C8H6N2O2S4 (space group P-1, triclinic), at 6 GPa / mTASK / computed bandgap energy: 1.2 eV
Rb2ZrI3Br3 (space group R-3m), at 3 GPa / GLLB-SC / computed bandgap energy: 2.9 eV
YCo2B2 (yttrium cobalt boride) (space group I4/mmm, tetragonal) / HSE12s / computed bandgap energy: 0.0 eV
RuCu3Al3 (space group R3m), +1% uniaxial strain along [11-20] / AM05 / computed bandgap energy: 0.0 eV